Computed values

crystal; symmetry; case; method; remark; result
(2×1)-O/W(110) with 1/2 ML of O at 3-fold sites; -; aniline adsorbed, in-plane cell area 1.13 nm²; transition-state theory on r2SCAN+rVV10; not checked against measurements; "Arrhenius activation energy Ea,des for desorption of the intact molecule, T = 250 °C 1.22 eV; log₁₀ of the Arrhenius prefactor for desorption of the intact molecule, in s⁻¹, at 250 °C 18.0; log10 of the first-order rate constant for molecular desorption in s⁻¹ at 150 °C 3.4; log10 of the first-order rate constant for molecular desorption in s⁻¹ at 250 °C 6.2; log10 of the first-order rate constant for molecular desorption in s⁻¹ at 350 °C 8.1; log10 of the first-order rate constant for molecular desorption in s⁻¹ at 450 °C 9.4"
the reaction MoO(NH2)(OH)* → MoO(NH2)* + OH* on Mo/N-terminated β-Mo2N(001); -; -; harmonic transition-state theory on optB88-vdW//rev-vdW-DF2; the same calculation in rev-vdW-DF2 missed its lab check on barriers; "log10 kf(200 °C) in s⁻¹ 9.3; log10 kf(300 °C) in s⁻¹ 10.1; log10 kf(400 °C) in s⁻¹ 10.6; 300 °C reverse rate constant per site at unit coverages, log10(k/s⁻¹) 10.0"
the gas-phase reaction Sc(dmamp)3 → Sc(dmamp)2 + dmamp; -; dmamp: 1-dimethylamino-2-methyl-2-propoxo; a collision-limit estimate on PBE0-D3(BJ); "not checked against measurements; the functionals disagree widely"; "upper bound on log10(k∞/s⁻¹) at 200 °C -32.5; upper bound on log10(k∞/s⁻¹) at 300 °C -22.9; upper bound on log10(k∞/s⁻¹) at 400 °C -16.2"
α-cristobalite SiO2(101) with 4.9 Q³ silanols/nm²; -; "C atom (in a molecule with no bond to the surface; bonded to 3 H and C) of intact adsorbed acetic acid, surface concentration Γ = 0.61 nm⁻²"; PBEsol ΔSCF on r2SCAN+rVV10 geometries; not checked against measurements; C 1s core-level shift with respect to C bound to 3 H and another C in gaseous AcOH -0.16 eV
low-density non-crystalline InGaZnO4 (mass density 5.24 g/cm³); -; In atom (bonded to 6 O at 2.09 to 2.24 Å), non-defective cell, melt-quench realization 6; r²SCAN; "such values missed their lab check, which had only other elements; a learned potential made the glass"; "quadrupole coupling constant C_Q of ¹¹⁵In 145 MHz; η (EFG) 0.39"
aqueous reaction Si(NH2)F2-NH2 + HF + H3O⁺ (Si–N cleavage, silicon nitride cluster model); -; associative reaction path, 1 M etchant as a preformed complex, 3 added explicit waters; ωB97M-V/SMD//B3LYP-D4; this method missed its lab check; "ΔG(INT5, adduct) at 25 °C relative to separated reactants -126.5 kJ mol⁻¹; free energy of TS5 (Si-N bond breaking) at 25 °C with respect to the separated reactants -66.6 kJ mol⁻¹; Gibbs free energy change from the separated reactants to the product complex at 25 °C -148.2 kJ mol⁻¹"
Lu1 Pt1; Pnma; crystal structure from r²SCAN, cell edges b, c, a in order of increasing length; HSE06 + Boltzmann transport with a constant mean free path; "the same calculation in r2SCAN missed its lab check; a component's sign depends on the scattering that is assumed"; "low-field ordinary Hall constant at 295 K for a field applied along the a direction (positive if hole-like) -1.26 ×10⁻¹⁰ m³/C; ordinary Hall coefficient for B ∥ b and ωcτ ≪ 1 at 295 K (RH < 0 for electrons) -0.554 ×10⁻¹⁰ m³/C; low-field ordinary RH (295 K, H ∥ c) 0.625 ×10⁻¹⁰ m³/C; direction-averaged ordinary low-field Hall coefficient RH at 295 K (negative for electrons) -0.396 ×10⁻¹⁰ m³/C"
titanium carbide (TiC); Fm-3m; H trapped at a vacancy of Ti; RPBE on rescaled r2SCAN geometries; "not checked against measurements; the lone vacancy reconstructs, with host C displaced off the lattice sites"; "log10 of the vacancy concentration per host atom required to trap 50% of the H at 100 °C -23.7; log10 of the vacancy concentration per host atom required to trap 50% of the H at 400 °C -13.1; log10 of the vacancy concentration per host atom required to trap 50% of the H at 800 °C -8.3"
Sn on Ga's site near the interface of amorphous Al2O3 on amorphous InGa3Zn2O8; -; 2.2 Å into the amorphous InGa3Zn2O8 from interface 1; HISS; "one site in one model; shallow levels aren't counted"; charge state stable throughout the band gap of amorphous InGa3Zn2O8 1 e
Ga adatom on free-standing 1H-MoS2 monolayer with a MoS_3 vacancy cut from the upper face, one Mo removed with three of its S neighbours; -; -; rev-vdW-DF2 on r2SCAN+rVV10 geometries; the same calculation in r2SCAN+rVV10 missed its lab check; "−ΔE_ads at the most stable site, relative to the free atom 2.82 eV; ETS (through-sheet penetration, free atom = 0) -2.29 eV; ΔE at the most stable site, relative to an adatom on the defect-free sheet -1.50 eV; energy relative to an adatom on the pristine sheet at the transition state for passing through -0.98 eV"
gaseous RuH3; -; name: ruthenium trihydride; binary-encounter-Bethe (BEB) theory on Hartree-Fock orbitals with an ωB97M-V threshold; "not checked against measurements; Hartree-Fock's electronic state may differ from DFT's"; "total electron-impact ionization cross section Q_ion(10 eV) 0.129 Å²; total electron-impact ionization cross section Q_ion(12 eV) 0.437 Å²; total electron-impact ionization cross section Q_ion(15 eV) 1.62 Å²; total electron-impact ionization cross section Q_ion(20 eV) 3.44 Å²; total electron-impact ionization cross section Q_ion(30 eV) 5.55 Å²; total electron-impact ionization cross section Q_ion(50 eV) 6.93 Å²"
additional copper atom in the amorphous Ru72B28 matrix; -; largest interstitial voids as initial sites, relaxed, arithmetic mean over sites; RPBE on r2SCAN geometries; "the same calculation in r2SCAN missed its lab check; a learned potential made the glass; single hops understate the barrier to diffusion"; min Em (single hop) 1.61 eV